Computed values

According to HSE06+D3(BJ), a dangling bond on twofold Al-coordinated O with H added near the interface between amorphous Al2O3 and a WSe2 monolayer (distance from interface 1 into the amorphous Al2O3: 1.3 Å) (remark: one site in one model; the defect moves or rebonds away from this site; a lower structure may be missing; not checked against measurements) has a binding energy (positive if bound) relative to interstitial H 4.8 Å into the amorphous Al2O3 (Fermi level at the VBM of monolayer WSe2) of 0.68 eV, a binding energy (positive if bound) relative to interstitial H 4.8 Å into the amorphous Al2O3 (Fermi level at mid-gap of monolayer WSe2) of 0.68 eV and a binding energy (positive if bound) relative to interstitial H 4.8 Å into the amorphous Al2O3 (Fermi level at the CBM of monolayer WSe2) of 0.30 eV.